## monoclinic Ba$_3$Pt$_7$Ga$_2$(100) slab (space group No. 12), 9.2 Å thick film
HSE06 results
theoretical electronic band gap: 0.00 eV

## Hf$_5$In$_2$, thin film exposing the (100) face, slab thickness ca. 13 Å, Miller indices {211} referred to the underlying cubic lattice
HSE06 results
theoretical electronic band gap: 0.00 eV

## MgHgSe2 (space group Pmn21)
PBEsol results
theoretical electronic band gap: 0.44 eV

## Hf2TiNbN4 (space group R3m), (11-20) surface, 6.2 Å film
PBEsol results
theoretical electronic band gap: 0.00 eV